First-principles data

Formula & Case & Method & Remark & Transition-state energy relative to the separated reactants [eV] & Activation barrier from the adsorbed state [eV] \\
\hline
amorphous SiO₂ film surface with an areal OH density of 4.1/nm² & reaction [C11H19O2]* + Mo(CO)6 → [C11H19O2]Mo(CO)5* + CO at a full inhibitor layer of 2,2,6,6-tetramethyl-3,5-heptanedione (enol) (bound by Hthd + OH* → C11H19O2* + H2O; 1.4 per nm²), 1.45 nm² of surface per supercell & r²SCAN+rVV10 & not checked against measurements; an unconfirmed saddle; one patch of a glass that a learned potential made; the reference layer relaxed to a lower form; the slab has a lower form & 1.49 & 2.03 \\